{"compound": "BaNi2P4", "space_group": "Immm", "method": "DFT (r2SCAN)", "Im ε_inter at ħω = 3 eV": 9.8, "Im ε_inter at ħω = 5 eV": 6.7}
{"compound": "Ti2PtCuGa2", "space_group": "P-6m2", "method": "DFT (r2SCAN)", "Im ε_inter at ħω = 0.5 eV": 26, "Im ε_inter at ħω = 0.75 eV": 24, "Im ε_inter at ħω = 1 eV": 27, "Im ε_inter at ħω = 1.25 eV": 26, "Im ε_inter at ħω = 1.5 eV": 22, "Im ε_inter at ħω = 2 eV": 21}
{"compound": "Mg3NiAl3Si2", "space_group": "P-62m", "method": "DFT (r2SCAN)", "Im ε_inter at ħω = 3 eV": 29, "Im ε_inter at ħω = 5 eV": 6.8}
{"compound": "La2Cu4GaAl3", "space_group": "P-4m2", "method": "DFT (r2SCAN)", "Im ε_inter at ħω = 3 eV": 9.0, "Im ε_inter at ħω = 5 eV": 8.7}
{"compound": "La6Ag5Zn", "space_group": "Immm", "method": "DFT (r2SCAN)", "Im ε_inter at ħω = 3 eV": 7.1, "Im ε_inter at ħω = 5 eV": 4.7}
{"compound": "Ti6SiSb2", "space_group": "P-62m", "method": "DFT (r2SCAN)", "Im ε_inter at ħω = 0.5 eV": 42, "Im ε_inter at ħω = 0.75 eV": 48, "Im ε_inter at ħω = 1 eV": 41, "Im ε_inter at ħω = 1.25 eV": 39, "Im ε_inter at ħω = 1.5 eV": 38, "Im ε_inter at ħω = 2 eV": 14}
{"compound": "CeBiNpN2", "space_group": "I4mm", "method": "DFT (r2SCAN)", "Im ε_inter at ħω = 0.5 eV": 21, "Im ε_inter at ħω = 0.75 eV": 21, "Im ε_inter at ħω = 1 eV": 20, "Im ε_inter at ħω = 1.25 eV": 18, "Im ε_inter at ħω = 1.5 eV": 12, "Im ε_inter at ħω = 2 eV": 11}
{"compound": "Ru2SnP", "space_group": "Pmmn", "method": "DFT (r2SCAN)", "Im ε_inter at ħω = 0.5 eV": 52, "Im ε_inter at ħω = 0.75 eV": 46, "Im ε_inter at ħω = 1 eV": 24, "Im ε_inter at ħω = 1.25 eV": 18, "Im ε_inter at ħω = 1.5 eV": 17, "Im ε_inter at ħω = 2 eV": 14}
{"compound": "La12AgAl3", "space_group": "P4/mmm", "method": "DFT (r2SCAN)", "Im ε_inter at ħω = 0.5 eV": 73, "Im ε_inter at ħω = 0.75 eV": 52, "Im ε_inter at ħω = 1 eV": 49, "Im ε_inter at ħω = 1.25 eV": 41, "Im ε_inter at ħω = 1.5 eV": 34, "Im ε_inter at ħω = 2 eV": 27}
{"compound": "Sr2Pd3InGa4", "space_group": "P-4m2", "method": "DFT (r2SCAN)", "Im ε_inter at ħω = 3 eV": 5.5, "Im ε_inter at ħω = 5 eV": 5.1}
{"compound": "MgZr6In", "space_group": "P4/mmm", "method": "DFT (r2SCAN)", "Im ε_inter at ħω = 0.5 eV": 73, "Im ε_inter at ħω = 0.75 eV": 66, "Im ε_inter at ħω = 1 eV": 53, "Im ε_inter at ħω = 1.25 eV": 41, "Im ε_inter at ħω = 1.5 eV": 29, "Im ε_inter at ħω = 2 eV": 19}
{"compound": "CaPtSi", "space_group": "Pnma", "method": "DFT (r2SCAN)", "Im ε_inter at ħω = 3 eV": 10, "Im ε_inter at ħω = 5 eV": 5.9}
{"compound": "Y2Mg3Ag2", "space_group": "C2/m", "method": "DFT (r2SCAN)", "Im ε_inter at ħω = 0.5 eV": 73, "Im ε_inter at ħω = 0.75 eV": 50, "Im ε_inter at ħω = 1 eV": 42, "Im ε_inter at ħω = 1.25 eV": 28, "Im ε_inter at ħω = 1.5 eV": 24, "Im ε_inter at ħω = 2 eV": 15}
{"compound": "IrGaAl4", "space_group": "I4_1/amd", "method": "DFT (r2SCAN)", "Im ε_inter at ħω = 0.5 eV": 94, "Im ε_inter at ħω = 0.75 eV": 39, "Im ε_inter at ħω = 1 eV": 24, "Im ε_inter at ħω = 1.25 eV": 15, "Im ε_inter at ħω = 1.5 eV": 10, "Im ε_inter at ħω = 2 eV": 8.2}
{"compound": "Ca2Pd2Cu", "space_group": "C2/c", "method": "DFT (r2SCAN)", "Im ε_inter at ħω = 3 eV": 7.9, "Im ε_inter at ħω = 5 eV": 5.1}
{"compound": "Sc2Mg2AuCd3", "space_group": "P-4m2", "method": "DFT (r2SCAN)", "Im ε_inter at ħω = 3 eV": 18, "Im ε_inter at ħω = 5 eV": 8.5}
{"compound": "La2MgZn4Ga3", "space_group": "P-4m2", "method": "DFT (r2SCAN)", "Im ε_inter at ħω = 0.5 eV": 50, "Im ε_inter at ħω = 0.75 eV": 34, "Im ε_inter at ħω = 1 eV": 24, "Im ε_inter at ħω = 1.25 eV": 24, "Im ε_inter at ħω = 1.5 eV": 23, "Im ε_inter at ħω = 2 eV": 23}
{"compound": "Nb4SiC2As", "space_group": "P-6m2", "method": "DFT (r2SCAN)", "Im ε_inter at ħω = 0.5 eV": 42, "Im ε_inter at ħω = 0.75 eV": 32, "Im ε_inter at ħω = 1 eV": 40, "Im ε_inter at ħω = 1.25 eV": 33, "Im ε_inter at ħω = 1.5 eV": 30, "Im ε_inter at ħω = 2 eV": 20}
{"compound": "Cu4MnCl6F", "space_group": "F-43m", "method": "r²SCAN+U", "Im ε_inter at ħω = 3 eV": 0.50, "Im ε_inter at ħω = 5 eV": 0.88}
{"compound": "Ti4GeC2Bi", "space_group": "P-6m2", "method": "DFT (r2SCAN)", "Im ε_inter at ħω = 0.5 eV": 61, "Im ε_inter at ħω = 0.75 eV": 48, "Im ε_inter at ħω = 1 eV": 23, "Im ε_inter at ħω = 1.25 eV": 18, "Im ε_inter at ħω = 1.5 eV": 19, "Im ε_inter at ħω = 2 eV": 19}
{"compound": "Sr4N2Br", "space_group": "R-3m", "method": "r²SCAN+rVV10", "Im ε_inter at ħω = 0.5 eV": 0.00, "Im ε_inter at ħω = 0.75 eV": 0.00, "Im ε_inter at ħω = 1 eV": 0.00, "Im ε_inter at ħω = 1.25 eV": 0.07, "Im ε_inter at ħω = 1.5 eV": 0.49, "Im ε_inter at ħω = 2 eV": 1.3}
{"compound": "Mg2AgZn", "space_group": "P4/mmm", "method": "DFT (r2SCAN)", "Im ε_inter at ħω = 0.5 eV": 37, "Im ε_inter at ħω = 0.75 eV": 34, "Im ε_inter at ħω = 1 eV": 34, "Im ε_inter at ħω = 1.25 eV": 57, "Im ε_inter at ħω = 1.5 eV": 36, "Im ε_inter at ħω = 2 eV": 13}
{"compound": "anilite Cu7S4", "method": "DFT (r2SCAN)", "Im ε_inter at ħω = 0.5 eV": 13, "Im ε_inter at ħω = 0.75 eV": 6.1, "Im ε_inter at ħω = 1 eV": 4.2, "Im ε_inter at ħω = 1.25 eV": 3.2, "Im ε_inter at ħω = 1.5 eV": 1.6, "Im ε_inter at ħω = 2 eV": 2.0}
{"compound": "ScZr2ZnN", "space_group": "P4/mmm", "method": "DFT (r2SCAN)", "Im ε_inter at ħω = 3 eV": 16, "Im ε_inter at ħω = 5 eV": 6.1}